DFT results

gas-phase dissociation Sn(NEtMe)4⁻ → Sn(NEtMe)3 + NEtMe⁻ by ωB97M-V//ωB97X-D3(BJ) (remark: not checked against measurements) => fragmentation energy at 0 K 2.23 eV
gas-phase dissociation TeH(OMe)⁺ → TeH + OCH3⁺ (rearranged) by ωB97M-V//ωB97X-D3(BJ) (remark: not checked against measurements) => fragmentation energy at 0 K 0.76 eV
the gas-phase dissociation BMeCl⁺ → BMe⁺ + Cl by ωB97M-V//ωB97X-D3(BJ) (remark: not checked against measurements) => fragmentation energy at 0 K 6.26 eV
gas-phase dissociation AcOtBu⁺ → (CH3)3COCO⁺ (as loosely held pieces) + CH3, parent molecule: tert-butyl acetate by ωB97M-V//ωB97X-D3(BJ) (remark: not checked against measurements) => fragmentation energy at 0 K 0.06 eV